compound & symmetry & system & theory & remark & result \\
\hline
trigonal Ni2AuInSb (nickel gold indium antimonide) & P3m1, no. 156 & - & DFT-LDA & - & near-Fermi-level density of states (DOS, window half-width ≈ 0.4 eV) 0.454 states/eV per atom \\
rhombohedral Zr6NO & R-3, no. 148 & V_N[0] center, 32 atoms per supercell & r2SCAN meta-GGA & - & near-Fermi-level density of states (DOS, window half-width ≈ 0.4 eV) 0.630 states/eV per atom \\
cotunnite hafnia & Pnma, no. 62 & Ti_Hf center, 1/16 substitution & r2SCAN+D3(BJ)-ATM & - & substitution energy E_sub 2.01 eV \\
orthorhombic Zr3MoRu2Si3 (zirconium molybdenum ruthenium silicide) & Amm2, no. 38 & (0 1 0) face, film thickness 5.9 Å & r2SCAN meta-GGA & - & surface energy γ 2.63 J/m^2 \\
rhombohedral LaGe3 (lanthanum germanide) & R-3m, no. 166 & Si_Ge center (12-fold site), 11.1% Si-doped & DFT (PBEsol) & - & near-Fermi-level density of states (DOS, window half-width ≈ 0.4 eV) 0.421 states/eV per atom \\
tetragonal Co8Si (cobalt silicide) & I4/mmm, no. 139 & (1 1 0) face, film thickness 5.2 Å & PBEsol+DMFT & - & largest long-lived d-shell local moment in the paramagnetic state 1.397 μB; highest instantaneous on-site magnetic moment of the d electrons 1.781 μB; quasi-particle mass in units of the bare band mass 4.089 \\
tetragonal Ca-Au-In compound CaAu2In2 & I4/mmm, no. 139 & (1 0 0) face, film thickness 6.5 Å & r2SCAN+D3(BJ)-ATM & - & WF 3.81 eV \\
BaAuZnIn & R3m & Cd substituting for In, 1 in 8 & r2SCAN meta-GGA & - & near-Fermi-level density of states (DOS, window half-width ≈ 0.4 eV) 0.608 states/eV per atom \\
AuCu4 & Immm & neutral Cu vacancy (next to 4 Au and 8 Cu), 35-atom cell, Cu-rich & r2SCAN meta-GGA & - & formation energy E_f 0.77 eV \\
orthorhombic lead(IV) oxide (PbO2) & Pnma, no. 62 & Br_O center (4-fold site), 1/16 substitution & r2SCAN meta-GGA & - & near-Fermi-level density of states (DOS, window half-width ≈ 0.4 eV) 0.082 states/eV per atom \\
hexagonal ordered Mg0.625Zn0.375 & P63/mcm, no. 193 & He_i[0] center, 32 atoms per supercell & HSE06 hybrid DFT & - & near-Fermi-level density of states (DOS, window half-width ≈ 0.4 eV) 0.285 states/eV per atom \\
orthorhombic ordered PbS0.5Se0.5 & Pmmm, no. 47 & Se_Pb[0] center (next to 6 Se), 24 atoms per supercell & r2SCAN meta-GGA & doubtful & total spin moment per cell 0.213 μB; largest local magnetic moment (spin contribution) 0.078 μB \\
Ti6Ga2P & P-62m & Al substituting for Ga, 1 in 6 & r2SCAN meta-GGA & - & substitution energy E_sub 0.54 eV \\
rhombohedral PtNi2Si4 (platinum nickel silicide) & R-3m, no. 166 & - & DFT (PBEsol) & - & elastic tensor component C33 388.4 GPa; elastic tensor component C44 86.80 GPa; Poisson's ratio ν_H in the Hill approximation 0.330; longitudinal wave velocity of the polycrystalline aggregate 6.040 km/s; transverse acoustic velocity v_T in polycrystalline form 3.046 km/s; θ_D from elastic constants 427.0 K \\
MgHgSe2 & Cm & (010) surface, 8.6 Å film & DFT (PBEsol) & - & E_vac − E_CBM 4.42 eV \\
monoclinic Co4Fe4PdPt3Ni4 & C2/m, no. 12 & - & PET-OMat-S (machine-learned potential) & - & transverse acoustic velocity v_T in polycrystalline form 2.808 km/s; θ_D from elastic constants 401.0 K \\
trigonal sodium bismuthide (Na3Bi) & P-3c1, no. 165 & Si_Bi center, 1/6 substitution & r2SCAN meta-GGA & - & total spin moment per cell 1 μB \\
monoclinic Ga2SeTe2 & Cm, no. 8 & Cd_Ga center (next to 1 Se and 3 Te), 1/12 substitution & DFT (PBEsol) & - & near-Fermi-level density of states (DOS, window half-width ≈ 0.4 eV) 0.126 states/eV per atom \\
tetragonal In-Al compound In8Al & I4/mmm, no. 139 & - & HISS & doubtful & near-Fermi-level density of states (DOS, window half-width ≈ 0.2 eV) 0.363 states/eV per atom \\
Mn2SbVO6 & P21/c & - & HSE06 hybrid DFT & not the ground state & net spin moment 1.20 Bohr magnetons per atom \\
Ca3Ni2Zn2Sb4 & P-3m1 & Hg substituting for Zn, 1 in 6 & r2SCAN meta-GGA & - & a-axis length 4.341 angstrom; lattice constant c 16.26 angstrom; doped-site bond distance d_avg, averaged over the 7 nearest neighbours 3.098 angstrom; atomic volume change ΔΩ/Ω_0 1.145 % \\
tetragonal AlB2N2P & I-4m2, no. 119 & - & MACE-MPA-0 (machine-learned potential) & - & elastic tensor component C44 110.8 GPa; Poisson's ratio ν_H in the Hill approximation 0.257; empirical-model Hv 13.69 GPa \\
BaScAuTe3 & P21/m & - & r2SCAN meta-GGA & - & E_f -1.33 eV per atom \\
tetragonal Ni-Au-In compound Ni2AuIn2 & P4/mbm, no. 127 & Hg_In center, 1/12 substitution & PET-MAD-S 1.6 (machine-learned potential) & - & substitution energy E_sub 0.78 eV \\
Sr2CuO3 & Immm & H substituting for O (next to 1 Cu), 1 in 15 & N12 & - & near-Fermi-level density of states (DOS, window half-width ≈ 0.4 eV) 0.183 states/eV per atom \\
orthorhombic Co-Pt-Ni compound Co4PtNi & Pmm2, no. 25 & (1 1 0) face, film thickness 4.1 Å & DFT (PBEsol) & - & surface energy γ 2.20 J/m^2 \\
monoclinic Ga6N5As & Cm, no. 8 & V_N[0] center (site 4 of 5), 24-atom cell, μ_i = μ_i(pure element) & HSE06 hybrid DFT & doubtful: it includes the strain energy of another functional's geometry & formation energy E_f 3.37 eV \\
triclinic CaHBr2 & P-1, no. 2 & Cl_Br center (site 2 of 2), 1/16 substitution & HSE06 hybrid DFT & - & calculated widest DOS gap near the Fermi level E_F 6.441 eV; calculated energy of the lowest unoccupied state relative to the highest occupied state 6.441 eV \\
VMnRuCo & F-43m & - & TM & - & near-Fermi-level density of states (DOS, window half-width ≈ 0.2 eV) 0.531 states/eV per atom; ⟨v_F⟩ 2.551 10⁵ m/s; spin polarisation near the Fermi level 47.26 %; largest local magnetic moment (spin contribution) 3.288 μB \\
orthorhombic Sc10Bi3Sb5Te2 & Amm2, no. 38 & - & DFT (PBEsol) & - & E_f -0.95 eV per atom \\
B1 zirconium mononitride & - & V_Zr[0] center, 32 atoms per supercell & DFT (PBEsol) & - & near-Fermi-level density of states (DOS, window half-width ≈ 0.4 eV) 0.318 states/eV per atom \\
orthorhombic Ca-Pd-Cd compound CaPdCd & Pnma, no. 62 & Ca_Cd[0] center, 24-atom cell, μ_i = μ_i(pure element) & DFT (PBEsol) & - & formation energy E_f 0.30 eV \\